Simulation summary

We ran r²SCAN+rVV10 on the reaction N(surface) + 3/2 F2(g) → 3 F(surface) + 1/2 N2(g) on GaN(10-10), with one F on each top Ga and one H on each top N, after replacing 2.0 N per nm² by 3 F each (0.99 nm² cell) (remark: not checked against measurements; a rebuilt layer, which a real surface needn't reach) and found that its mean ΔE_rxn from zero up to this coverage is -9.03 eV.
When an N atom (in C8H24N4Ta; bonded to 2 C and Ta; one of 2 alike) of reacted Ta(NMe2)5 (split into C8H24N4Ta (on Ni and Si) and C2H6N (on Ni and Si)) on bare NiSi(010), in the setting Pnma, whose b is the shortest axis (coverage 0.44 per nm²) is calculated with r²SCAN+rVV10 (remark: the thin slab distorts; the surface is metastable, as it has a lower form; other products may be lower), the shortest N–C bond length is 1.45 Å, the distance from N to its farthest bonded C neighbor is 1.46 Å, the N–Ta bond length is 2.05 Å and the vertical offset Δz from the highest non-H atom of the pre-adsorption surface is 4.4 Å.
When an O atom (bonded to 3 Zn; to 4 Zn without the defect; 3.25 Å from the defect) at interstitial H (charge +1; as a hydroxyl; nearest metals Zn at 2.4 Å, Zn at 2.5 Å, Zn at 2.6 Å, Zn at 2.6 Å and Ga at 2.8 Å) in a-GaZnO (Ga:Zn = 1:5) is calculated with r2SCAN meta-GGA (remark: not checked against measurements; a learned potential made the glass; without the cell's charged background, about 0.2 eV higher per unit of positive charge; with the core hole its sign may differ), the O 1s binding energy shift in the initial-state approximation, relative to the O mean in the pristine film is -0.89 eV and the O 1s BE shift (initial state only, same atom, defective minus pristine) is -0.44 eV.
We ran LAK on r²SCAN geometries on a Ga atom (bonded to 5 O; 3.33 Å from the defect) (the lower in coupling of 2 such) at interstitial H (charge +1; as a hydroxyl; nearest metals Ga at 2.3 Å, Ga at 2.5 Å, Ga at 2.6 Å, In at 2.8 Å and In at 2.9 Å) in amorphous In-Ga oxide (In:Ga = 1:2) (remark: such values missed their lab check; a learned potential made the glass) and found that its C_Q(⁷¹Ga) is -12.9 MHz.
We ran r²SCAN+rVV10//rev-vdW-DF2 on Ru(Me-amd)2(CO)2 adsorbed on Ru(0001) precovered with 13.2 Al per nm² (1.59 nm² cell, Me-amd: N,N'-dimethylacetamidinate) (remark: the same calculation in rev-vdW-DF2 missed its lab check on clean surfaces; the search may have missed a lower arrangement of the layer; the clean surface was searched harder than the layer; it binds differently on the clean surface) and found that its weakening of adsorption relative to the clean surface (positive if weaker) is 3.22 eV.
When the etch step (*Si)2(*SiH)Si(NH2) + HBr(g) → (*Si)(*SiH)SiBr(NH2) + *SiH (HBr breaking the Si-Si back bond) on (2×1)-reconstructed Si(100) surface with one NH₂/H pair on every dimer and all NH₂ on the same side of the row (1.18 nm² cell) is calculated with RPBE//r²SCAN+rVV10 (remark: not checked against measurements; a proton is already shared or passed in the adsorbed state), the energy of adsorption before reaction (negative = favourable) is -0.50 eV.
We ran RPBE on r²SCAN geometries on substitutional beryllium on the aluminum site in Ni₂Al₃ (space group P3̄m1) (the lowest of the inequivalent sites) (remark: not checked against measurements) and found that its solution energy of Be relative to bulk Be and bulk Al is 0.89 eV.
When one impact of a neutral 50 eV Ar atom on amorphous SiO₂ surface with a free OH density of 1.4 nm⁻² (incident at 30° from the normal, on a line that passes 1.65 Å from O 0.6 Å below the top and 1.90 Å from Si 1.2 Å below the top, slab at 0 K, depths below the host's highest atom, negative above it) is calculated with r²SCAN molecular dynamics (remark: one trajectory, not a mean; a learned potential made the glass), the rise in potential energy 26.7 fs into the simulation is 3.28 eV, the rise in potential energy 31.2 fs into the simulation is 3.32 eV, the rise in potential energy 53.6 fs into the simulation is 11.98 eV, the rise in potential energy 60.5 fs into the simulation is 22.37 eV, the rise in potential energy 96.5 fs into the simulation is 29.57 eV and the rise in potential energy 240.5 fs into the simulation is 20.24 eV.
When Al(CH₃CH(CH₂)CH₃)2(ads) + ZrI₄(ads) → Al(CH₃CH(CH₂)CH₃)2I(ads) + ZrI₃(ads) on Al-terminated D0₂₃-ZrAl₃(110) is calculated with rev-vdW-DF2 (remark: this method puts whole depositions too far uphill), the reaction energy with each species adsorbed separately is 0.45 eV.
When substitutional sodium on the aluminum site in Al₂SbAs (space group P4̄m2) (an ordered alloy) is calculated with r²SCAN+rVV10, the Na–As nearest-neighbour bond length for charge -1 is 2.64 Å, the off-center distance of the Na dopant, charge state -1 is 0.41 Å, the Na–As nearest-neighbour bond length for charge -2 is 2.65 Å and the off-center distance of the Na dopant, charge state -2 is 0.39 Å.
When a surface Mo atom (bonded to H and 10 Mo, and to C of the adsorbate; level with the adsorbate-free surface's top heavy atom) beside intact adsorbed CH2 on bare Mo(110) slab (coverage 0.89 per nm²) is calculated with PBEsol ΔSCF on r²SCAN+rVV10 geometries, the binding energy of the Mo 3d5/2 photoemission line (zero at the Fermi level, calibrated using one measured line) is 227.85 eV and the XPS chemical shift of Mo 3d5/2 from the substrate component is -0.04 eV.
We ran DD-PBE0 on HSE06 geometries on a defect pair of substitutional niobium on the hafnium site and substitutional tin on the hafnium site in monoclinic HfO₂ (space group P2₁/c) (charge 0, spin 1/2, about C1 symmetry) and found that its total hafnium spin population is 0.03 electrons, its total niobium spin population is 0.75 electrons, its total oxygen spin population is 0.20 electrons and its total tin spin population is 0.02 electrons.